Q: What does CCSD(T)//ωB97X-D3(BJ) give for gaseous PF5 (name: phosphorus pentafluoride) (remark: not checked against measurements)?
A: The adiabatic ionisation potential (AIP) for forming the cation as weakly bound fragments is 13.00 eV, the adiabatic electron affinity is 0.84 eV and the VDE of the anion is 3.16 eV.

Q: What does PBE0-D3(BJ)//ωB97X-D3(BJ) give for gaseous GaClBr2 (name: dibromochlorogallium) (remark: not checked against measurements)?
A: The IP_ad is 10.35 eV, the EA_v is 0.75 eV, the adiabatic electron affinity is 2.02 eV and the VDE of the anion is 3.18 eV.

Q: What does ωB97M-V//ωB97X-D3(BJ) give for gaseous CF2ClCFCl (remark: not checked against measurements)?
A: The IP_ad is 8.62 eV.

Task: estimate the ωB97M-V//ωB97X-D3(BJ) result for gaseous ZnFBr (name: bromofluorozinc) (remark: not checked against measurements).
Answer: IP_ad 11.10 eV, EA_v 0.26 eV, adiabatic electron affinity 1.07 eV and VDE of the anion 2.28 eV

Task: estimate the ωB97M-V//ωB97X-D3(BJ) result for gaseous IrO2Cl2 (name: dichlorodioxoiridium) (remark: not checked against measurements; unsure, as CCSD(T) disagrees).
Answer: IP_ad 10.07 eV and adiabatic electron affinity 4.29 eV

Q: What does r2SCAN-D4//ωB97X-D3(BJ) give for gaseous GaCl2(NSi2H6) (name: dichloro(disilylamido)gallium) (remark: not checked against measurements)?
A: The IP_ad is 9.15 eV, the EA_v is 0.35 eV, the adiabatic electron affinity is 1.83 eV and the VDE of the anion is 3.16 eV.

Task: estimate the ωB97M-V//ωB97X-D3(BJ) result for gaseous Mo(O)Et (name: ethyloxomolybdenum) (remark: not checked against measurements; a ground state's spin is unsure).
Answer: adiabatic IP (cation undergoes rearrangement) 7.03 eV, adiabatic electron affinity 1.03 eV and VDE of the anion 1.07 eV

Q: What does r2SCAN-D4//ωB97X-D3(BJ) give for gaseous GeCl2(OiPr) (name: dichloro(isopropoxo)germanium) (remark: not checked against measurements; the ion is at best metastable)?
A: The IP_ad is 7.91 eV.

Q: What does PBE0-D3(BJ)//ωB97X-D3(BJ) give for gaseous Mo(iPrCp)2H (name: hydridobis(isopropylcyclopentadienyl)molybdenum) (remark: not checked against measurements; a ground state's spin is unsure)?
A: The adiabatic IP (cation undergoes rearrangement) is 5.76 eV.

Q: What does ωB97M-V//ωB97X-D3(BJ) give for gaseous WF4(OMe2) (name: (dimethyl ether)tetrafluorotungsten) (remark: not checked against measurements)?
A: The IP_ad is 7.23 eV.

Task: estimate the B2GP-PLYP-D3(BJ)//ωB97X-D3(BJ) result for gaseous NiF(acac) (name: (acetylacetonato)fluoronickel) (remark: not checked against measurements; a ground state's spin is unsure).
Answer: IP_ad 8.87 eV

Task: estimate the r2SCAN-D4//ωB97X-D3(BJ) result for gaseous allyl (name: allyl radical).
Answer: IP_ad 8.31 eV

Q: What does PBE0-D3(BJ)//ωB97X-D3(BJ) give for gaseous Mn(OH)(CO)3 (name: tricarbonyl(hydroxo)manganese) (remark: not checked against measurements)?
A: The IP_ad is 7.25 eV.

Q: What does CCSD(T)//ωB97X-D3(BJ) give for gaseous AsH2(NEt2) (name: (diethylamino)arsine) (remark: not checked against measurements; the ion is at best metastable)?
A: The IP_ad is 7.60 eV, the adiabatic electron affinity is -0.59 eV and the VDE of the anion is 0.90 eV.

Task: estimate the PBE0-D3(BJ)//ωB97X-D3(BJ) result for gaseous AlH2(NEtMe) (name: (ethylmethylamido)dihydridoaluminium) (remark: not checked against measurements).
Answer: IP_ad 7.82 eV

Q: What does r2SCAN-D4//ωB97X-D3(BJ) give for gaseous ReO2 (name: rhenium dioxide) (remark: not checked against measurements; a ground state's spin is unsure)?
A: The IP_ad is 9.18 eV.

Task: estimate the PBE0-D3(BJ)//ωB97X-D3(BJ) result for gaseous CClBr2I (name: dibromochloroiodomethane) (remark: not checked against measurements; the ion is at best metastable).
Answer: adiabatic IP (cation undergoes rearrangement) 9.35 eV

Q: What does PBE0-D3(BJ)//ωB97X-D3(BJ) give for gaseous ZrFCl3 (name: trichlorofluorozirconium) (remark: not checked against measurements)?
A: The IP_ad is 11.18 eV, the EA_v is 0.73 eV, the adiabatic electron affinity is 1.36 eV and the VDE of the anion is 2.20 eV.

Task: estimate the B2GP-PLYP-D3(BJ)//ωB97X-D3(BJ) result for gaseous InCl3(PH3) (name: trichloro(phosphine)indium) (remark: not checked against measurements; DFT may falsely share the charge between the ion's pieces).
Answer: adiabatic ionisation potential (AIP) for forming the cation as weakly bound fragments 9.66 eV

Q: What does CCSD(T)//ωB97X-D3(BJ) give for gaseous W(CO)2(PH3) (name: dicarbonyl(phosphine)tungsten) (remark: not checked against measurements; a ground state's spin is unsure)?
A: The IP_ad is 7.19 eV.

Q: What does ωB97M-V//ωB97X-D3(BJ) give for gaseous CH3N(CH2)CH2CH3 (remark: not checked against measurements)?
A: The IP_ad is 5.39 eV.

Task: estimate the PBE0-D3(BJ)//ωB97X-D3(BJ) result for gaseous MnO2F (name: fluorodioxomanganese) (remark: not checked against measurements; a ground state's spin is unsure).
Answer: adiabatic IP (cation undergoes rearrangement) 9.41 eV, EA_v 2.92 eV and VDE of the anion 3.63 eV

Task: estimate the ωB97M-V//ωB97X-D3(BJ) result for gaseous Zr(CH2Ph)Cl2 (name: (benzyl)dichlorozirconium) (remark: not checked against measurements).
Answer: adiabatic IP (cation undergoes rearrangement) 5.86 eV

Task: estimate the ωB97M-V//ωB97X-D3(BJ) result for gaseous CF2SH (remark: not checked against measurements).
Answer: IP_ad 7.50 eV

Task: estimate the B2GP-PLYP-D3(BJ)//ωB97X-D3(BJ) result for gaseous V(SH)3 (name: tris(sulfanyl)vanadium) (remark: not checked against measurements; spin-contaminated).
Answer: IP_ad 8.07 eV

Q: What does ωB97M-V//ωB97X-D3(BJ) give for gaseous NH2I (name: iodoamine) (remark: not checked against measurements)?
A: The IP_ad is 8.90 eV, the EA_v is -0.02 eV, the EA_ad (anion is a loosely bound fragment complex) is 1.51 eV and the vertical detachment energy (VDE) of the anion as a loosely bound fragment complex is 3.30 eV.

Q: What does ωB97M-V//ωB97X-D3(BJ) give for gaseous Co(C2Me2)(NO) (name: (2-butyne)(nitrosyl)cobalt) (remark: not checked against measurements; spin-contaminated; a ground state's spin is unsure)?
A: The IP_ad is 6.74 eV.

Task: estimate the PBE0-D3(BJ)//ωB97X-D3(BJ) result for gaseous SeHMe (name: hydrido(methyl)selenium) (remark: not checked against measurements).
Answer: IP_ad 8.85 eV

Q: What does r2SCAN-D4//ωB97X-D3(BJ) give for gaseous SiH3(SiMe3) (name: (trimethylsilyl)silane)?
A: The IP_ad is 8.34 eV.

Task: estimate the r2SCAN-D4//ωB97X-D3(BJ) result for gaseous AlH2(NEt2) (name: (diethylamido)dihydridoaluminium) (remark: not checked against measurements).
Answer: IP_ad 7.72 eV

Task: estimate the ωB97M-V//ωB97X-D3(BJ) result for gaseous TiCl3(OH2) (name: aquatrichlorotitanium) (remark: not checked against measurements).
Answer: IP_ad 7.82 eV

Task: estimate the r2SCAN-D4//ωB97X-D3(BJ) result for gaseous Cp (name: cyclopentadienyl radical).
Answer: IP_ad 8.20 eV